Crystal & Symmetry & Case & Functional & Strain along the (001) plane normal [%] \\
\hline
ordered W0.75Mo0.25O3 & P4mm, No. 99 & (001) biaxial strain, ε = -0.8% & PBE & 1.025 \\